Calculated properties

Compound, Space group, Functional, Result
Sr3Fe2TiO9, P4/mmm, r2SCAN+U, mean Sr Bader volume 15.2 Å3; mean Fe Bader volume 6.7 Å3; mean Ti Bader volume 6.5 Å3; mean O Bader volume 12.1 Å3
Mg5TiIr6, Immm, r2SCAN meta-GGA, mean Mg Bader volume 4.8 Å3; mean Ti Bader volume 8.5 Å3; mean Ir Bader volume 24.0 Å3
Rb5NbS4F2, Amm2, r2SCAN+rVV10, mean Rb Bader volume 28.4 Å3; mean Nb Bader volume 14.7 Å3; mean S Bader volume 40.3 Å3; mean F Bader volume 19.3 Å3
RbAgAc2F8, Pmmm, r2SCAN meta-GGA, mean Rb Bader volume 23.5 Å3; mean Ag Bader volume 21.1 Å3; mean Ac Bader volume 21.5 Å3; mean F Bader volume 15.7 Å3
Na2B29, Imm2, r2SCAN meta-GGA, mean Na Bader volume 7.6 Å3; mean B Bader volume 8.1 Å3
BaZnCoF6, C2/c, r2SCAN+U, mean Ba Bader volume 26.1 Å3; mean Zn Bader volume 8.6 Å3; mean Co Bader volume 9.3 Å3; mean F Bader volume 15.7 Å3
Mn6Ga5Al, Cmmm, r2SCAN meta-GGA, mean Mn Bader volume 13.1 Å3; mean Ga Bader volume 15.9 Å3; mean Al Bader volume 11.1 Å3
YScAg2Ge2, P3m1, r2SCAN meta-GGA, mean Y Bader volume 15.9 Å3; mean Sc Bader volume 12.0 Å3; mean Ag Bader volume 22.0 Å3; mean Ge Bader volume 23.8 Å3
NbAsO4, Pna21, r2SCAN meta-GGA, mean Nb Bader volume 9.2 Å3; mean As Bader volume 16.2 Å3; mean O Bader volume 13.8 Å3
Rb2YbMgBi2, P-4m2, r2SCAN+rVV10, mean Rb Bader volume 33.4 Å3; mean Yb Bader volume 20.7 Å3; mean Mg Bader volume 10.4 Å3; mean Bi Bader volume 65.2 Å3
Li2ScNpSe4, P2/m, r2SCAN meta-GGA, mean Li Bader volume 4.1 Å3; mean Sc Bader volume 11.1 Å3; mean Np Bader volume 21.2 Å3; mean Se Bader volume 35.2 Å3
Ni12CuSb3, P4/mmm, r2SCAN meta-GGA, mean Ni Bader volume 11.2 Å3; mean Cu Bader volume 10.7 Å3; mean Sb Bader volume 16.1 Å3
Sr2SbO2Se2, C2/m, r2SCAN meta-GGA, mean Sr Bader volume 18.6 Å3; mean Sb Bader volume 16.8 Å3; mean O Bader volume 15.4 Å3; mean Se Bader volume 35.1 Å3
Hf4GeC2As, P-6m2, r2SCAN meta-GGA, mean Hf Bader volume 12.8 Å3; mean Ge Bader volume 24.0 Å3; mean C Bader volume 14.5 Å3; mean As Bader volume 22.3 Å3
Zn12In, I4/mmm, r2SCAN meta-GGA, mean Zn Bader volume 15.1 Å3; mean In Bader volume 22.5 Å3
La3Ag3Zn, C2/m, r2SCAN meta-GGA, mean La Bader volume 26.6 Å3; mean Ag Bader volume 28.9 Å3; mean Zn Bader volume 20.2 Å3